Simulation summary

Task: estimate the r2SCAN meta-GGA result for O interstitial in an amorphous Ga-Zn mixed oxide (Ga:Zn = 2:1 by moles of metal) (at a site where it rests at charge 0 as a peroxide ion, with O bonded to Ga at 1.89 Å, Ga at 2.00 Å, Zn at 2.45 Å, and O bonded to Zn at 1.97 Å, Ga at 2.07 Å) (remark: a learned potential made the glass; not checked against measurements, and a related check on crystals missed; a single hole may be bound too weakly; one site in one model).
Answer: effective U parameter (correlation energy) -0.30 eV

Task: estimate the TASK result for silicon substituting for gallium near the interface of amorphous Al<sub>2</sub>O<sub>3</sub> on amorphous InGaZnO<sub>4</sub> (a-InGaZnO<sub>4</sub> side, 0.3 Å from interface 2, site with 5 O nearest neighbors) (remark: one site in one model; involves a charge at which the stack's own anions bond to each other; not converged with the cell's size; an unsure charge correction; the same calculation in HSE06 missed its lab check).
Answer: effective Hubbard correlation energy U of the defect at charge +2 -0.19 eV

Q: What does DD-PBE0 give for oxygen interstitial (O_i) in a-InGaZnO<sub>4</sub> quenched at a rate of 3 K/ps (at a site where it rests at charge 0 as a peroxide ion, with O bonded to In at 2.19 Å, In at 2.22 Å, Zn at 2.26 Å, and O bonded to Ga at 2.10 Å, Zn at 2.11 Å) (remark: a learned potential made the glass; not checked against measurements, and a related check on crystals missed; a single hole may be bound too weakly; one site in one model)?
A: The effective U parameter (correlation energy) is -0.39 eV.

Task: estimate the r2SCAN meta-GGA result for interstitial O near the interface of amorphous HfO2 on amorphous InGaZnO4 (6.1 Å into the amorphous InGaZnO4 from interface 1, bonded to 1 In + 1 O + 1 Zn at charge 0, bonded to 3 Ga + 1 In at charge -2) (remark: one site in one model; the same calculation in HSE06 missed its lab check).
Answer: effective Hubbard correlation energy U of the defect at charge -1 -1.26 eV

Task: estimate the HISS result for zinc substituting for hafnium near the interface of amorphous HfO<sub>2</sub> on amorphous InGa<sub>3</sub>Zn<sub>2</sub>O<sub>8</sub> (a-InGa<sub>3</sub>Zn<sub>2</sub>O<sub>8</sub> side, 0.1 Å from interface 1, site with 6 O nearest neighbors) (remark: one site in one model; includes a wider rearrangement of the stack; involves a charge at which the stack's own anions bond to each other; not converged with the cell's size; the same calculation in HSE06 missed its lab check).
Answer: effective Hubbard correlation energy U of the defect at charge +1 1.60 eV and effective Hubbard correlation energy U of the defect at charge 0 -0.11 eV

Task: estimate the HSE06 hybrid DFT result for a single indium vacancy near the interface of fully strained In<sub>0.5</sub>Ga<sub>0.5</sub>As on (001)-oriented InP (8.1 Å deep in In<sub>0.5</sub>Ga<sub>0.5</sub>As, measured from interface 1, 4-fold coordinated by As) (remark: one site in one model; the defect moves or rebonds away from this site; not converged with the cell's size; this method missed its lab check).
Answer: effective Hubbard correlation energy U of the defect at charge +2 -0.46 eV, effective Hubbard correlation energy U of the defect at charge +1 0.98 eV and effective Hubbard correlation energy U of the defect at charge 0 -0.50 eV

Task: estimate the HISS result for interstitial N near the interface of amorphous SiO2 on amorphous InGaZnO4 (1.8 Å into the amorphous InGaZnO4 from interface 2, bonded to 1 Ga + 2 O at charge +3, bonded to 1 In + 1 O + 1 Si + 1 Zn at charge -1) (remark: one site in one model; not converged with the cell's size; the same calculation in HSE06 missed its lab check).
Answer: effective Hubbard correlation energy U of the defect at charge +2 0.70 eV and effective Hubbard correlation energy U of the defect at charge +1 0.19 eV

Task: estimate the HISS result for Ge on Hf's site near the interface of monoclinic HfO2(001) on amorphous SiO2 (0.5 Å into the monoclinic HfO<sub>2</sub> layer from interface 2, 7-fold coordinated by O) (remark: one site in one model; includes a wider rearrangement of the stack; the same calculation in HSE06 missed its lab check).
Answer: effective Hubbard correlation energy U of the defect at charge 0 4.23 eV

Q: What does r2SCAN meta-GGA give for interstitial O near the interface of Hf0.5Zr0.5O2/SiO2 on Si(001) (0.1 Å into the Si from interface 4, the lower (001) face of Si against SiO2, bonded to 2 Si at charge 0, bonded to 2 Si at charge -2) (remark: one site in one model; the defect moves or rebonds away from this site; not converged with the cell's size; its depth differs with its charge; the same calculation in HSE06 missed its lab check)?
A: The effective Hubbard correlation energy U of the defect at charge -1 is -0.16 eV.

Task: estimate the HISS result for interstitial O near the interface of SiO2 on Si3N4 (0.5 Å into the amorphous SiO2 from interface 2, bonded to 2 Si at charge +2, bonded to 2 Si at charge -2) (remark: one site in one model; includes a wider rearrangement of the stack; the defect moves or rebonds away from this site; not converged with the cell's size; the same calculation in HSE06 missed its lab check).
Answer: effective Hubbard correlation energy U of the defect at charge +1 1.26 eV

Task: estimate the TASK result for oxygen interstitial close to the amorphous ZrO<sub>2</sub>/amorphous Al<sub>2</sub>O<sub>3</sub> interface (z = 2.7 Å into a-ZrO<sub>2</sub> (z = 0 at interface 1), bonding neighbors: q = +2, 1 Al + 1 O, and q = -2, 3 Al) (remark: one site in one model; includes a wider rearrangement of the stack; the defect moves or rebonds away from this site; its depth differs with its charge; the same calculation in HSE06 missed its lab check).
Answer: effective Hubbard correlation energy U of the defect at charge +1 0.73 eV

Task: estimate the r2SCAN meta-GGA result for interstitial O near the interface of SiO2 on Si0.75Ge0.25(001) strained to Si (0.8 Å into the Si0.75Ge0.25 from interface 2, bonded to 2 Si at charge 0, bonded to 2 Si at charge -2) (remark: one site in one model; its rebonding leaves an atom further out short of a bond; the same calculation in HSE06 missed its lab check).
Answer: effective Hubbard correlation energy U of the defect at charge -1 -4.07 eV

Task: estimate the r2SCAN meta-GGA result for V_C near the interface of SiO<sub>2</sub> on the 4H polytype of SiC, (11-20) face (in 4H-SiC, d = 6.9 Å from interface 1, site CN = 4 (Si)) (remark: one site in one model; the same calculation in HSE06 missed its lab check).
Answer: effective Hubbard correlation energy U of the defect at charge +1 0.20 eV, effective Hubbard correlation energy U of the defect at charge 0 1.00 eV and effective Hubbard correlation energy U of the defect at charge -1 -0.03 eV

Task: estimate the r2SCAN meta-GGA result for interstitial H near the interface of pseudomorphic Al0.5Ga0.5N on GaN(0001) (2.7 Å into the GaN from interface 1, the Ga face, (0001), of GaN against Al0.5Ga0.5N, bonded to 1 N at charge +1, bonded to 3 Ga at charge -1) (remark: one site in one model; its depth differs with its charge; the same calculation in HSE06 missed its lab check).
Answer: effective Hubbard correlation energy U of the defect at charge 0 -1.55 eV

Q: What does r2SCAN meta-GGA give for V_Ga near the interface of pseudomorphic Al<sub>0.25</sub>Ga<sub>0.75</sub>N on GaN(0001) (depth 3.6 Å in GaN, interface 1 = Ga-polar (0001) GaN meeting Al<sub>0.25</sub>Ga<sub>0.75</sub>N, 4 N nearest neighbours) (remark: one site in one model; the defect moves or rebonds away from this site; a broken-symmetry spin state; the same calculation in HSE06 missed its lab check)?
A: The effective Hubbard correlation energy U of the defect at charge +2 is -0.43 eV and the effective Hubbard correlation energy U of the defect at charge +1 is 0.11 eV.

Q: What does HSE06 hybrid DFT give for O_i close to the Ge(001)–HfO<sub>2</sub> boundary (1.1 Å into the Ge from interface 1, the upper (001) face of Ge against HfO2, bonded to 2 Ge at charge +2, bonded to 1 Ge + 1 Hf at charge -2) (remark: one site in one model; includes a wider rearrangement of the stack; its rebonding leaves an atom further out short of a bond; not converged with the cell's size; its depth differs with its charge; this method missed its lab check)?
A: The effective Hubbard correlation energy U of the defect at charge 0 is 1.70 eV and the effective Hubbard correlation energy U of the defect at charge -1 is -1.27 eV.

Task: estimate the HISS result for an O vacancy near the interface of Al2O3/SiO2 on Si(001) (1.4 Å into the amorphous SiO2 from interface 4, the lower (001) face of Si against SiO2, at a site bonded to 2 Si) (remark: one site in one model; includes a wider rearrangement of the stack; the same calculation in HSE06 missed its lab check).
Answer: effective Hubbard correlation energy U of the defect at charge +1 -0.56 eV

Q: What does HSE06 hybrid DFT give for an interstitial C atom close to the interface between Al<sub>2</sub>O<sub>3</sub> and 4H-SiC(0001) (5.4 Å inside 4H-SiC at interface 2 with Al<sub>2</sub>O<sub>3</sub> (C face, (000-1)), bonds to 1 C plus 2 Si in the +2 charge state and to 4 Si in the -2 charge state) (remark: one site in one model; the defect moves or rebonds away from this site; its depth differs with its charge; this method missed its lab check)?
A: The effective Hubbard correlation energy U of the defect at charge -1 is 0.03 eV.

Q: What does HISS give for V_O near the Al<sub>2</sub>O<sub>3</sub>/Si(001) interface (lower Si(001)/a-Al<sub>2</sub>O<sub>3</sub> interface (interface 2), 2.3 Å into the a-Al<sub>2</sub>O<sub>3</sub>, site bonded to 3 Al) (remark: one site in one model; includes a wider rearrangement of the stack; not converged with the cell's size; a lower structure may be missing; the same calculation in HSE06 missed its lab check)?
A: The effective Hubbard correlation energy U of the defect at charge +1 is 0.56 eV.

Task: estimate the TASK result for near-interfacial aluminum vacancy in the Al<sub>2</sub>O<sub>3</sub>/Al<sub>0.25</sub>Ga<sub>0.75</sub>N(0001) system (d = 0.8 Å from interface 1 into Al<sub>0.25</sub>Ga<sub>0.75</sub>N, (0001) Ga-face of Al<sub>0.25</sub>Ga<sub>0.75</sub>N abutting Al<sub>2</sub>O<sub>3</sub>, NN: 3 N + 1 O) (remark: one site in one model; the same calculation in HSE06 missed its lab check).
Answer: effective Hubbard correlation energy U of the defect at charge -2 0.58 eV

Task: estimate the TASK result for near-interfacial arsenic vacancy in the HfO<sub>2</sub>/GaAs(110) system (0.9 Å into the GaAs from interface 1, the upper (110) face of GaAs against HfO<sub>2</sub>, site bonded to 3 Ga + 1 Hf) (remark: one site in one model; includes a wider rearrangement of the stack; not converged with the cell's size; the same calculation in HSE06 missed its lab check).
Answer: effective Hubbard correlation energy U of the defect at charge +2 -0.93 eV, effective Hubbard correlation energy U of the defect at charge +1 1.57 eV and effective Hubbard correlation energy U of the defect at charge 0 -0.09 eV

Q: What does TASK give for the arsenic vacancy (V_As) close to the interface of indium-terminated InAs(001) with Al<sub>2</sub>O<sub>3</sub> (at 2.0 Å into InAs off interface 1, the cation-terminated InAs (001) upper face bordering Al<sub>2</sub>O<sub>3</sub>, with bonds to 4 In) (remark: one site in one model; a nearby site is lower; a lower state of another sort isn't counted; includes a wider rearrangement of the stack; the defect moves or rebonds away from this site; not converged with the cell's size; a charge may be bound only by the small cell; the same calculation in HSE06 missed its lab check)?
A: The effective Hubbard correlation energy U of the defect at charge +1 is 1.16 eV and the effective Hubbard correlation energy U of the defect at charge 0 is -0.29 eV.

Task: estimate the HISS result for an As vacancy near the interface of Al<sub>2</sub>O<sub>3</sub> on an As-terminated GaAs(001) surface (6.5 Å into the GaAs from interface 1, the upper As-terminated (001) face of GaAs against Al2O3, at a site bonded to 4 Ga) (remark: one site in one model; the defect moves or rebonds away from this site; not converged with the cell's size; the same calculation in HSE06 missed its lab check).
Answer: effective Hubbard correlation energy U of the defect at charge -1 0.29 eV and effective Hubbard correlation energy U of the defect at charge -2 -0.52 eV

Q: What does TASK give for interstitial hydrogen near the interface of SiO<sub>2</sub> with Si<sub>0.5</sub>Ge<sub>0.5</sub>(001) pseudomorphically strained to Si (4.0 Å deep in Si<sub>0.5</sub>Ge<sub>0.5</sub> from interface 2, bonded to 2 Si in the +1 charge state and to 1 Si in the -1 state) (remark: one site in one model; its depth differs with its charge; the same calculation in HSE06 missed its lab check)?
A: The effective Hubbard correlation energy U of the defect at charge 0 is -0.30 eV.